First-principles data

Calculations on an ordered alloy with Zr on 1 of 16 Ru sites in Ru (space group P6₃/mmc, #194) (electrically neutral P-6m2 cell of Ru₁₅Zr, tensile test along [0001], fully relaxed apart from the imposed strain) with r2SCAN (remark: run without spin, though a magnetic state lies lower at the highest stress) yield a volume change at 1% tensile strain of 0.5 %, a volume change at 2.5% tensile strain of 1.3 %, a volume change at 5% tensile strain of 2.8 %, a volume change at 7.5% tensile strain of 4.3 %, a volume change at 8.8% tensile strain of 5.0 % and a volume change at 10% tensile strain of 5.8 %.
Calculations on the reaction O-SiHMe(OEt)* + H2O → O-SiHMe(OH)* + EtOH (co-reactant's ligand exchange; following O-H* + SiHMe(OEt)2 → O-SiHMe(OEt)* + EtOH; the grafted Si is bonded to one O of the surface) on α-cristobalite SiO2(101) with 4.9 single silanols per nm² (1.63 nm² cell) with transition-state theory on r²SCAN+rVV10 (remark: this method missed its lab check on barriers; a higher saddle may lie on the way) yield a log10(k/s⁻¹) from the adsorbed state at 300 °C of 2.1 and a log10(k/s⁻¹) from the adsorbed state at 400 °C of 3.4.
With RPBE//rev-vdW-DF2, we obtain for the dissociation of adsorbed cyclo[CH(SiI₃)CHCHCHCH] into adsorbed Cp and SiI₃ on the Si-terminated HfSi(210) surface (lattice parameters b < c < a) (remark: not checked against measurements; an adsorbate has partly split) a ΔEr (each adsorbed species calculated separately) of -1.48 eV.
With RPBE//rev-vdW-DF2, we obtain for the reaction SiBrI* → SiBr* + I* on Si-terminated Mo5Si3(110) an ETS − EIS, with the adsorbed reactant as initial state of 0.33 eV.
Calculations on oxygen vacancy near the a-Y₂O₃/a-SiO₂ interface (at a depth of 3.7 Å in amorphous Y₂O₃ from interface 1, 3-fold coordinated by Y) with HSE06 (remark: one site in one model; a lower structure may be missing; this method missed its lab check) yield an effective correlation energy U (negative for negative-U behavior), charge state +1 of 0.29 eV.
Calculations on Cd on Al's site at the Sb core of the 30° Shockley partial in AlSb (space group F-43m, #216) (Burgers vector 1/6⟨112⟩, line along ⟨110⟩, glide plane (111), core structure: glide set, with its core atoms paired along the line, one defect per 17.5 Å of line) with r2SCAN (remark: this method missed its lab check in Si; includes the potential of a charged line, which depends on the cell) yield a binding energy to the dislocation (positive = attractive) at a Fermi level 0.14 eV above the VBM of 0.43 eV and a binding energy to the dislocation (positive = attractive) at a Fermi level 0.78 eV above the VBM of 0.43 eV.
With r²SCAN on r²SCAN+rVV10 geometries, we obtain for a surface W atom (bonded to H and 10 W, and to Si of the adsorbate; level with the adsorbate-free surface's top heavy atom; one of 3 alike) beside the adsorbed product of the step SiH3* → SiH2* + H* (earlier: SiH4 dissociates at its bond to H) on bare W(110) surface (adsorbed at an areal density of 0.88/nm²) (remark: the product may have lower forms) a ground-state q_Bader(W) of 0.14 e, a Bader charge of W with the core hole (hole charge included) of -0.49 e and a max–min spread in initial-state W 4f7/2 chemical shifts among like atoms of 0.37 eV.
With DD-RSH-CAM, we obtain for the Pd_Ga defect in CuAu-ordered Ga₀.₅Al₀.₅As (chemically ordered alloy) a highest thermodynamically stable charge state of 1 e and a lowest stable net charge of -2 e.
With RPBE, we obtain for a single Mo adatom on Ta(110) with Si in a quarter of its top layer (remark: not checked against measurements; a lower route may have been missed; the adatom is metastable, as it's lower once it enters or rearranges the surface; it may sink or react before it hops; probably depends on the cell's size; the added element's arrangement is assumed) an adatom migration barrier for hopping in the most favourable direction of 1.574 eV.
With r²SCAN+rVV10, we obtain for layered hexagonal phase of ZnO with a calcium cation fraction of 8.33%, constrained to stay flat (in-plane cell vectors of the wurtzite phase's (0001) plane scaled by 0% biaxial strain, one special quasi-random Zn₄₄Ca₄O₄₈ cell) a volume per cation of 22.49 Å3, a unit-cell c/a ratio of 1.484 and a half the trace of the in-plane stress tensor (tensile positive) of -18.2 GPa.
With LAK on r²SCAN geometries, we obtain for an In atom (bonded to 5 O; 3.57 Å from the defect) at interstitial H (charge -1; as a hydroxyl; nearest metals Ga at 2.4 Å, In at 2.6 Å, In at 2.7 Å, In at 2.8 Å and In at 2.9 Å) in amorphous oxide of In and Ga in the atomic ratio 3:1 (remark: such values missed their lab check, which had only other elements; a learned potential made the glass; metals trap two of the electrons, and in HSE06 such forms are almost never as stable as charge +1; includes a lasting rearrangement of the glass) a nuclear quadrupole interaction constant C_Q(¹¹⁵In) of 312 MHz.
With rev-vdW-DF2, we obtain for the band of the antisymmetric Hf-O stretch of O bonded to three Hf (the 3rd highest in wavenumber of 3 such; one mode per cell) at the reacting site after the step O-H* + O-HfCl3* → (O)2HfCl2* + HCl (earlier: HfCl4 binds at O-H and loses Cl as HCl; one surface proton had also moved) on hydroxyl-covered monoclinic HfO₂(001) with 7.6 bridged OH groups per nm² (A_cell = 1.1 nm²) (remark: the product may have lower forms) an average interatomic distance in the bonds that stretch of 2.006 Å.